DFT results

* cubic perovskite BaMoO3 (space group Pm-3m), Na substituting for Ba, 25% Na: HSE DOS within ~0.4 eV of E_F 0.272 states/eV per atom
* Cd6STe5 (space group C222), Sb substituting for Te (site 1 of 3), 1 in 20: B3LYP net spin magnetization integrated over the cell 1 μ_B, maximum atom-resolved spin moment 0.269 μ_B
* A15 SnV₃, Ti_V, 1 in 24: MS-PBEl DOS within ~0.4 eV of E_F 1.273 states/eV per atom
* monoclinic ordered Mg₀.₂Cd₀.₈Se₀.₂Te₀.₈ (space group Cm, No. 8): PET-MAD-S 1.6 (machine-learned potential) formation enthalpy -0.72 eV atom⁻¹
* Ca2Al2O5 (space group Ima2), Ag substituting for Al (4-fold site), 1 in 8: DD-RSH-CAM calculated maximum bandgap in the neighbourhood of the Fermi energy 3.987 eV, calculated gap between the highest occupied and lowest unoccupied levels 2.530 eV, net spin magnetization integrated over the cell 0.000 μ_B, maximum atom-resolved spin moment 0.334 μ_B
* cubic Al₁₂W (space group Im3̄, No. 204), Sn_Al, 1 in 24: HSEsol+SOC DOS within ~0.4 eV of E_F 0.249 states/eV per atom
* orthorhombic In₃Au₄MgSr₂ (space group C222, No. 21), Li_Au (site 1 of 3), 1 in 12: HSE12 DOS within ~0.4 eV of E_F 0.407 states/eV per atom
* K2CaCdSb2 (space group P-4m2), Zn substituting for Cd, 1 in 4: PET-OMat-S (machine-learned potential) energy of substitution 0.35 eV
* tetragonal ZnAg₂La₅ (space group I4/mcm, No. 140), V_La⁰ (14-fold site), 32-atom cell, from the pure elements: r²SCAN ΔE_f 1.34 eV
* Pd4P (space group I41/a), (110) surface, 5.4 Å film: r²SCAN E_surf 1.37 J m⁻²
* tetragonal Ag₄LaBa₃ (space group P4/mmm, No. 123): GGA-PBEsol (remark: without LO-TO splitting) highest optical phonon frequency at Γ 106 cm⁻¹
* tetragonal Au₄Pd₄Hf (0 0 1) surface (space group I4/mmm, No. 139), 7.8 Å film: r²SCAN work function 4.64 eV
* tetragonal Au₂Y₅Sb (space group I4/mcm, No. 140), Li_Au, 1 in 8: r²SCAN+SOC DOS within ~0.4 eV of E_F 0.784 states/eV per atom
* FeBi2O6 (space group P42/mnm), Sb substituting for Bi, 1 in 8: r²SCAN DOS within ~0.4 eV of E_F 0.292 states/eV per atom, spin polarization ratio near the Fermi energy 23.26 %, net spin magnetization integrated over the cell 12.52 μ_B, maximum atom-resolved spin moment 3.269 μ_B
* AlPt₂, (100)-cut slab, about 11 Å thick, with Au for the outermost Pt: rev-vdW-DF2 work function 5.00 eV
* orthorhombic ordered Rb₀.₅K₀.₅PtO₂ (space group Amm2, No. 38): MACE-MPA-0 (machine-learned potential) formation enthalpy -1.07 eV atom⁻¹